clean AlN(11-20), reaction Zn(C2H5)2(g) → ZnC2H5* + C2H5* (dissociative adsorption; ZnC2H5 goes to the N atom and C2H5 to the Al atom) at two bonded surface atoms (bare Al and bare N), 1.07 nm² cell; RPBE//r²SCAN+rVV10 (remark: not checked against measurements); energy of adsorption of the unreacted species (exothermic taken as negative): -0.52 eV
amorphous SiO2 surface with an F coverage of 4.1 nm⁻², etch step (*O)SiF3 + CF3(g) → *OCF3 + SiF3(g) (CF3• breaking the last Si-O back bond, from the O side; once the site has reacted with 2 HF), at a site where one Si atom starts bonded to F at 1.56, F at 1.57, F at 1.57, O at 1.60 Å, 1.45 nm² cell; ωB97M-V//r²SCAN+rVV10 (remark: not checked against measurements; one patch of a glass that a learned potential made; one site of one small amorphous model; the surface is metastable, as it has a lower form); adsorption energy of the unreacted molecule (negative = exothermic): -0.25 eV; net reaction energy including product desorption, relative to the separated reactants: 1.34 eV